formula & space group & case & theory & remark & result \\
\hline
monoclinic HfO2 & P21/c & N on O's site next to interstitial Cu, in its lowest form at each charge & DD-r2SCAN & not checked against measurements & V$_{rel}$ (q = +2, E$_{F}$ = VBM) 6.6 Å³; Ω$_{rel}$ for q = +2 with E$_{F}$ at the conduction-band minimum 9.1 Å³; ∂E^f/∂ε$_{biax}$, (001) plane, tensile ε > 0, q = +2, E$_{F}$ = VBM -170 meV/%; ∂E$_{form}$/∂ε for [100] uniaxial loading with free lateral relaxation, tensile strain positive, charge +2, Fermi energy at the VBM -54 meV/% \\
Pt in place of one Al atom 2.1 Å below the Al/Co-terminated CoAl(110) surface & - & - & rev-vdW-DF2 & this method missed its lab check on pure metals & Pt_Al defect formation energy with chemical potentials from solid Pt and solid Al 1.63 eV \\
gaseous CHF2 & - & name: difluoromethyl radical & ωB97M-V//ωB97X-D3(BJ) & - & adiabatic ionization potential 8.59 eV; adiabatic electron affinity 0.75 eV \\
reduced-density amorphous InGaZnO$_{4}$ (ρ = 4.75 g cm⁻³) & - & Ga atom (neighbours O at 1.81, 1.85 and 1.87 Å; H at 1.62 Å; nearest metal Zn at 2.71 Å; 1.62 Å from the defect) at an O vacancy holding two H (charge +2; as one H on metal and a hydroxyl; the missing O was bonded to 2 In and 1 Ga; nearest metals Ga at 1.7 Å, In at 2.0 Å, In at 2.3 Å, In at 3.6 Å and Zn at 4.6 Å) & LAK on r2SCAN geometries & such values missed their lab check; a learned potential made the glass & ⁷¹Ga quadrupolar coupling constant C_Q 12.2 MHz; EFG asymmetry parameter η 0.80 \\
hydrogen-terminated Si(001)-2×1 surface with SB steps in the non-rebonded configuration & - & reaction SiHCl3(g) + H* → SiHCl2* + HCl(g) (exchange with a surface group; the two bonds swap partners) at a surface Si atom at a step's edge, 4.73 nm² supercell & transition-state theory on r2SCAN+rVV10 & not checked against measurements & common logarithm of the barrier-crossing frequency per free site, in s⁻¹, from the gas at 1 Torr and 400 °C -13.9; common logarithm of the barrier-crossing frequency per free site, in s⁻¹, from the gas at 1 Torr and 600 °C -10.2; common logarithm of the barrier-crossing frequency per free site, in s⁻¹, from the gas at 1 Torr and 800 °C -7.8; common logarithm of the barrier-crossing frequency per free site, in s⁻¹, from the gas at 1 Torr and 1000 °C -6.2; log10 of the rate constant in s⁻¹ from the adsorbed state at 400 °C -4.7; log10 of the rate constant in s⁻¹ from the adsorbed state at 600 °C -0.8 \\
CCCCC adsorbed on Mo(321) & - & - & r2SCAN+rVV10//rev-vdW-DF2 & the same calculation in rev-vdW-DF2 missed its lab check & formation energy (reference species: CH$_{4}$(g), H$_{2}$(g)) 5.99 eV \\
β-Si$_{3}$N$_{4}$(0001) with surface densities of 6.0 nm⁻² OH and 6.0 nm⁻² NH, following replacement of 0.7 nm⁻² OH with F & - & 1.50 nm² supercell & r2SCAN+rVV10 & the starting surface has a lower form & N$_{broken}$ (back bonds, per cell) 0.0 \\
reaction in which OH⁻, accompanied by N(CH$_{3}$)$_{4}$⁺, splits the Si–N bond of the silicon nitride model fragment SiF$_{3}$-NHSiH$_{3}$ in an aqueous medium & - & explicit solvation by 3 extra waters, 1 molar etchant in preassociated form, associative channel & B3LYP-D4/C-PCM & this method missed its lab check; ωB97M-V's Si-N barriers are far below those from measured etch rates & rise in G at 25 °C evaluated between the same two points as the ωB97M-V barrier 62.1 kJ mol⁻¹ \\
TiBr$_{4}$ on N/Ti-terminated TiN(100) & - & - & detailed balance with unit sticking on RPBE//rev-vdW-DF2 & the same calculation in rev-vdW-DF2 missed its lab check on binding energies & log10 k$_{des}$(200 °C) in s⁻¹ -1.8; log10 k$_{des}$(300 °C) in s⁻¹ 1.6; log10 k$_{des}$(400 °C) in s⁻¹ 4.0 \\
α-cristobalite SiO$_{2}$(101) with 4.9 Q3 silanols (single Si-OH) per nm² & - & reaction O-Zr(NMe2)3* + H → O-Zr(NMe2)2* + HNMe2 (ligand's removal by a hydrogen atom; following O-H* + Zr(NMe2)4 → O-Zr(NMe2)3* + HNMe2; the grafted Zr is bonded to one O and one OH of the surface), 1.63 nm² supercell & transition-state theory on r2SCAN+rVV10 & not checked against measurements; a lower path may exist; an electron probably moves on adsorption; the surface has already gained unpaired spins & log10 of the rate constant in s⁻¹ from the adsorbed state at 100 °C 10.2; log10 of the rate constant in s⁻¹ from the adsorbed state at 200 °C 10.8; log10 of the rate constant in s⁻¹ from the adsorbed state at 300 °C 11.1; log10 of the rate constant in s⁻¹ from the adsorbed state at 400 °C 11.4 \\
Ga$_{2}$O$_{3}$ in the amorphous state & - & O vacancy (charge +1; the missing O was bonded to 3 Ga; nearest metals Ga at 1.7 Å, Ga at 2.3 Å, Ga at 3.1 Å, Ga at 3.3 Å and Ga at 3.6 Å) & r2SCAN & not checked against measurements; a learned potential made the glass; this form is never the stable one in HSE06 & RMS field spread σ$_{B}$ of the whole In, Ga and H EPR hyperfine pattern about its center of gravity 164.3 mT; overall ESR hyperfine broadening from In, Ga and H nuclei (standard deviation σ, single dominant nucleus excluded) 3.6 mT; spin participation ratio (as a fraction of a cell of about 180 atoms) 0.019 \\
ordered In$_{0.125}$Al$_{0.875}$N & Cm & interstitial H, alloy with an ordered atomic arrangement & DD-RSH-CAM & - & minimum H–N interatomic distance in charge state +1 1.01 Å; minimum H–Al interatomic distance in charge state -1 1.77 Å \\